BaZnCdO3 [No. 44] / HISS+SOC (remark: doubtful: it includes the strain energy of another functional's geometry) / excess enthalpy over a mechanical mixture of Immm BaZn2O3 and Immm BaCd2O3 23.98 meV atom⁻¹